Relaxed structures from a DFT study of Y on Al's site next to Zn on Al's site in Al2O3 (R-3c)

They can include metastable forms, forms that only their symmetry keeps from distorting, and reference structures, such as a clean host or a free molecule. Many lattices were held, and may come from another functional. Learned potentials proposed many of the starting structures, and made any amorphous part.

A supercell with the defect (74 Al, 114 O, 1 Y and 1 Zn atoms, charge +2, net moment 3 μB), relaxed in HSE06:
190
Lattice="4.7596 10.9917 -4.3321 7.1393 -9.6178 -4.3321 -11.8989 -1.374 -4.3321" pbc="T T T"
Al 0.012 -0.027 -11.113
Al 0.002 -2.76 -10.619
Al -2.373 1.363 -10.631
Al 2.394 1.369 -10.591
O -3.134 -5.41 -9.76
O -0.922 -4.129 -9.751
O -3.11 -2.917 -9.807
O -0.689 -1.267 -9.775
O 4.044 -1.263 -9.755
O -3.219 -0.042 -9.798
O 1.477 -0.009 -9.758
O 6.222 -0.002 -9.758
O -3.08 2.868 -9.781
O -0.899 4.1 -9.761
O 1.643 -2.85 -9.741
O -0.738 1.251 -9.709
O 4.039 1.258 -9.747
O 1.66 2.839 -9.74
O -3.123 5.381 -9.732
Al -2.336 -1.459 -9.043
Al -4.761 2.806 -8.998
Al -4.792 -5.527 -8.91
Al -0.013 -5.499 -8.891
Al 2.415 -1.38 -8.905
Al 7.137 -1.375 -8.912
Al 0.042 2.749 -8.885
Al 4.761 2.744 -8.9
Al -2.387 6.888 -8.895
Al -2.434 -4.225 -8.487
Al 0.114 0.01 -8.468
Al -2.26 4.145 -8.491
Al -4.76 -8.26 -8.432
Al 2.383 -4.113 -8.398
Al 4.773 0.006 -8.419
Al 9.51 -0.002 -8.434
Al 2.397 4.108 -8.42
Al -4.76 8.255 -8.437
Y -4.673 -0.007 -8.056
O -1.514 -2.721 -7.789
O -1.652 0.086 -7.751
O -3.99 4.22 -7.788
O -3.848 -9.628 -7.572
O -6.403 -8.376 -7.591
O -1.669 -8.361 -7.568
O -4.039 -6.787 -7.581
O 0.726 -6.762 -7.605
O -6.233 -5.512 -7.578
O -1.466 -5.512 -7.589
O 3.291 -5.479 -7.565
O -4.034 -4.306 -7.586
O 0.725 -4.235 -7.583
O 5.484 -4.23 -7.582
O -6.376 -2.62 -7.592
O 3.109 -2.632 -7.585
O 7.859 -2.641 -7.601
O -3.525 -1.722 -7.582
O 0.928 -1.372 -7.589
O 5.676 -1.386 -7.595
O 10.446 -1.375 -7.593
O -6.679 -0.099 -7.552
O 3.116 -0.115 -7.585
O 7.865 -0.117 -7.587
O 0.753 1.49 -7.581
O 5.494 1.489 -7.577
O 10.267 1.479 -7.603
O 3.313 2.748 -7.58
O 8.069 2.732 -7.586
O -6.197 2.768 -7.56
O -1.406 2.813 -7.57
O 0.755 4.012 -7.571
O 5.484 4.018 -7.588
O -6.403 5.609 -7.577
O -1.632 5.621 -7.588
O 3.116 5.602 -7.582
O -3.83 6.891 -7.58
O -6.403 8.117 -7.598
O -1.642 8.145 -7.6
O -4.035 9.727 -7.576
O -3.908 1.921 -7.523
O 0.927 6.841 -7.535
Al -7.147 -6.899 -6.784
Al 9.503 -2.75 -6.786
Al -2.389 -6.884 -6.73
Al 2.366 -6.859 -6.724
Al -4.738 -2.863 -6.695
Al 4.758 -2.752 -6.737
Al 0.071 -2.747 -6.689
Al -7.237 1.408 -6.716
Al 2.404 1.376 -6.734
Al 7.135 1.362 -6.705
Al 0.008 5.49 -6.719
Al 4.756 5.497 -6.745
Al -4.776 5.589 -6.695
Al -2.383 9.616 -6.735
Al -2.336 1.569 -6.642
Al -4.751 -5.535 -6.263
Al -0.012 -5.5 -6.252
Al -7.191 -1.372 -6.263
Al 2.394 -1.362 -6.253
Al 7.115 -1.389 -6.281
Al -9.559 2.741 -6.261
Al 4.77 2.756 -6.26
Al -2.36 6.875 -6.257
Al 7.128 6.884 -6.285
Al 2.373 -9.612 -6.241
Al 4.75 -5.499 -6.245
Al 0.05 2.778 -6.244
Al 2.374 6.866 -6.243
Al -4.836 2.734 -6.124
Zn -2.418 -1.384 -5.893
O -5.446 -1.447 -5.521
O -3.226 0.303 -5.5
O 4.029 -9.732 -5.434
O 1.644 -8.131 -5.417
O 6.401 -8.143 -5.433
O -0.921 -6.875 -5.419
O 3.828 -6.873 -5.413
O -3.107 -5.645 -5.409
O 1.64 -5.611 -5.421
O 6.395 -5.624 -5.412
O -5.526 -4.05 -5.422
O -0.737 -3.994 -5.435
O 4.033 -4.014 -5.413
O 1.491 -2.758 -5.416
O 6.213 -2.763 -5.417
O -8.066 -2.748 -5.415
O -10.259 -1.491 -5.41
O -0.601 -1.478 -5.44
O 4.03 -1.498 -5.418
O -7.904 0.114 -5.379
O 1.657 0.123 -5.423
O 6.384 0.079 -5.442
O -5.716 1.337 -5.441
O -10.459 1.362 -5.412
O -0.93 1.399 -5.426
O 3.832 1.378 -5.426
O -7.889 2.641 -5.414
O 1.663 2.638 -5.408
O -3.127 2.745 -5.37
O 6.43 2.693 -5.447
O -0.721 4.242 -5.406
O 4.039 4.237 -5.404
O -5.484 4.256 -5.429
O -3.311 5.513 -5.426
O 1.464 5.49 -5.4
O 6.206 5.525 -5.433
O -0.729 6.756 -5.417
O 4.028 6.761 -5.417
O 1.649 8.36 -5.423
O 6.411 8.354 -5.423
O 3.829 9.619 -5.432
O -3.387 -2.918 -5.34
Al 4.755 -8.253 -4.592
Al 2.389 -4.136 -4.582
Al -9.541 -0.008 -4.565
Al 0.02 0.02 -4.569
Al 4.726 -0.009 -4.6
Al 2.381 4.123 -4.57
Al 4.757 8.249 -4.595
Al -2.371 -4.179 -4.545
Al -4.796 -0.004 -4.536
Al -2.367 4.176 -4.543
Al 2.374 -6.886 -4.088
Al -4.743 -2.8 -4.058
Al 0.008 -2.748 -4.075
Al 4.764 -2.745 -4.092
Al -7.18 1.358 -4.072
Al 2.378 1.367 -4.088
Al 0.003 5.495 -4.089
Al 4.752 5.501 -4.09
Al -2.407 1.414 -4.049
O 3.101 -5.392 -3.254
O 0.922 -4.122 -3.259
O -1.654 -2.858 -3.266
O -4.025 -1.259 -3.292
O -6.222 -0.006 -3.256
O -1.488 -0.006 -3.303
O 3.246 -0.05 -3.265
O 0.713 1.259 -3.258
O 3.116 -2.87 -3.241
O 0.713 -1.262 -3.24
O -4.054 1.273 -3.244
O -1.659 2.871 -3.237
O 3.06 2.875 -3.242
O 0.905 4.123 -3.243
O 3.107 5.384 -3.246
Al -2.381 -1.379 -2.411
Al 2.358 -1.388 -2.412
Al -0.011 2.744 -2.407
Al 0 -0.004 -1.928

A supercell with the defect (74 Al, 114 O, 1 Y and 1 Zn atoms, charge +2, net moment 1 μB), relaxed in HSE06:
190
Lattice="4.7596 10.9917 -4.3321 7.1393 -9.6178 -4.3321 -11.8989 -1.374 -4.3321" pbc="T T T"
Al 0.012 -0.027 -11.113
Al 0.003 -2.76 -10.619
Al -2.373 1.363 -10.63
Al 2.395 1.369 -10.59
O -3.133 -5.41 -9.759
O -0.921 -4.129 -9.751
O -3.11 -2.917 -9.807
O -0.69 -1.268 -9.774
O 4.044 -1.264 -9.755
O -3.218 -0.042 -9.796
O 1.478 -0.01 -9.758
O 6.223 -0.002 -9.757
O -3.081 2.868 -9.781
O -0.898 4.1 -9.76
O 1.644 -2.849 -9.741
O -0.739 1.252 -9.709
O 4.039 1.258 -9.747
O 1.659 2.838 -9.74
O -3.124 5.382 -9.731
Al -2.337 -1.461 -9.043
Al -4.761 2.806 -8.997
Al -4.791 -5.527 -8.91
Al -0.012 -5.499 -8.891
Al 2.416 -1.38 -8.905
Al 7.138 -1.375 -8.912
Al 0.042 2.749 -8.884
Al 4.762 2.744 -8.9
Al -2.387 6.889 -8.894
Al -2.433 -4.226 -8.486
Al 0.114 0.009 -8.468
Al -2.26 4.146 -8.49
Al -4.76 -8.26 -8.431
Al 2.383 -4.114 -8.397
Al 4.773 0.006 -8.418
Al 9.509 -0.001 -8.434
Al 2.397 4.108 -8.419
Al -4.759 8.255 -8.436
Y -4.673 -0.008 -8.055
O -1.513 -2.724 -7.79
O -1.648 0.092 -7.752
O -3.988 4.223 -7.788
O -3.849 -9.629 -7.572
O -6.402 -8.376 -7.591
O -1.668 -8.361 -7.568
O -4.038 -6.788 -7.58
O 0.727 -6.763 -7.605
O -6.233 -5.512 -7.577
O -1.466 -5.513 -7.588
O 3.291 -5.48 -7.564
O -4.033 -4.307 -7.586
O 0.726 -4.235 -7.583
O 5.485 -4.229 -7.581
O -6.375 -2.621 -7.591
O 3.11 -2.632 -7.585
O 7.859 -2.642 -7.6
O -3.524 -1.721 -7.581
O 0.928 -1.372 -7.589
O 5.676 -1.386 -7.594
O 10.446 -1.375 -7.593
O -6.679 -0.099 -7.552
O 3.116 -0.115 -7.584
O 7.866 -0.117 -7.586
O 0.754 1.489 -7.581
O 5.495 1.488 -7.577
O 10.267 1.478 -7.602
O 3.313 2.748 -7.579
O 8.069 2.732 -7.585
O -6.197 2.768 -7.561
O -1.407 2.813 -7.569
O 0.754 4.012 -7.571
O 5.485 4.018 -7.588
O -6.403 5.609 -7.578
O -1.632 5.62 -7.587
O 3.117 5.601 -7.582
O -3.831 6.893 -7.579
O -6.403 8.118 -7.597
O -1.641 8.145 -7.599
O -4.035 9.726 -7.575
O -3.909 1.922 -7.522
O 0.927 6.841 -7.534
Al -7.146 -6.9 -6.784
Al 9.503 -2.751 -6.786
Al -2.389 -6.885 -6.73
Al 2.366 -6.859 -6.724
Al -4.738 -2.863 -6.695
Al 4.758 -2.752 -6.737
Al 0.072 -2.747 -6.688
Al -7.236 1.409 -6.716
Al 2.404 1.376 -6.734
Al 7.134 1.362 -6.704
Al 0.008 5.491 -6.718
Al 4.757 5.497 -6.744
Al -4.776 5.589 -6.695
Al -2.383 9.616 -6.734
Al -2.336 1.569 -6.642
Al -4.751 -5.535 -6.262
Al -0.012 -5.501 -6.251
Al -7.19 -1.373 -6.263
Al 2.394 -1.362 -6.252
Al 7.115 -1.39 -6.28
Al -9.559 2.741 -6.261
Al 4.769 2.756 -6.259
Al -2.36 6.875 -6.256
Al 7.128 6.884 -6.284
Al 2.374 -9.612 -6.24
Al 4.75 -5.499 -6.244
Al 0.05 2.779 -6.244
Al 2.374 6.866 -6.243
Al -4.836 2.733 -6.124
Zn -2.419 -1.386 -5.89
O -5.447 -1.445 -5.522
O -3.227 0.304 -5.501
O 4.029 -9.732 -5.433
O 1.644 -8.131 -5.416
O 6.401 -8.145 -5.433
O -0.92 -6.876 -5.418
O 3.829 -6.874 -5.412
O -3.107 -5.646 -5.408
O 1.64 -5.61 -5.421
O 6.396 -5.624 -5.411
O -5.525 -4.051 -5.422
O -0.737 -3.996 -5.434
O 4.033 -4.015 -5.413
O 1.491 -2.759 -5.416
O 6.213 -2.764 -5.416
O -8.066 -2.748 -5.414
O -10.259 -1.489 -5.409
O -0.599 -1.478 -5.441
O 4.029 -1.498 -5.417
O -7.904 0.113 -5.379
O 1.657 0.122 -5.423
O 6.384 0.078 -5.441
O -5.715 1.337 -5.44
O -10.458 1.362 -5.412
O -0.929 1.399 -5.426
O 3.832 1.378 -5.425
O -7.888 2.641 -5.414
O 1.663 2.639 -5.408
O -3.127 2.745 -5.371
O 6.43 2.693 -5.446
O -0.722 4.241 -5.406
O 4.039 4.236 -5.403
O -5.483 4.255 -5.429
O -3.31 5.513 -5.425
O 1.465 5.49 -5.4
O 6.206 5.525 -5.433
O -0.729 6.757 -5.416
O 4.028 6.761 -5.416
O 1.649 8.36 -5.422
O 6.41 8.354 -5.422
O 3.831 9.619 -5.432
O -3.389 -2.92 -5.339
Al 4.755 -8.253 -4.592
Al 2.389 -4.136 -4.582
Al -9.541 -0.008 -4.565
Al 0.02 0.02 -4.569
Al 4.727 -0.009 -4.599
Al 2.381 4.123 -4.569
Al 4.757 8.249 -4.595
Al -2.371 -4.179 -4.544
Al -4.796 -0.005 -4.536
Al -2.367 4.176 -4.543
Al 2.374 -6.887 -4.087
Al -4.742 -2.8 -4.057
Al 0.009 -2.748 -4.074
Al 4.764 -2.745 -4.091
Al -7.18 1.358 -4.072
Al 2.378 1.367 -4.087
Al 0.003 5.495 -4.088
Al 4.752 5.5 -4.09
Al -2.406 1.413 -4.049
O 3.102 -5.392 -3.254
O 0.922 -4.122 -3.259
O -1.652 -2.858 -3.265
O -4.024 -1.26 -3.291
O -6.222 -0.006 -3.256
O -1.489 -0.006 -3.303
O 3.246 -0.048 -3.264
O 0.714 1.26 -3.258
O 3.116 -2.87 -3.241
O 0.714 -1.263 -3.24
O -4.053 1.273 -3.244
O -1.659 2.87 -3.237
O 3.061 2.875 -3.242
O 0.905 4.122 -3.242
O 3.108 5.384 -3.246
Al -2.381 -1.379 -2.411
Al 2.359 -1.388 -2.411
Al -0.01 2.743 -2.407
Al 0 -0.004 -1.928
